DFT results

Formula; Symmetry; Case; Functional; Remark; Result
W(CO)6 adsorbate on Si(111) with a complete Si–Cl termination layer; -; coverage 0.87 per nm², intact; rev-vdW-DF2//r2SCAN+rVV10; not checked against measurements; binding energy to the surface (negative if bound) -0.28 eV
Ta3B4; Immm; (111) top surface, current in that plane and perpendicular to [1-10], single crystal with fully diffuse surfaces; r2SCAN + a Boltzmann size-effect model; "not checked against measurements; its bulk resistivity comes from a calculation that missed its lab check"; "resistivity at 295 K for a film thickness of 5 nm 22.6 micro-ohm cm; resistivity at 295 K for a film thickness of 10 nm 17.1 micro-ohm cm; resistivity at 295 K for a film thickness of 20 nm 14.1 micro-ohm cm"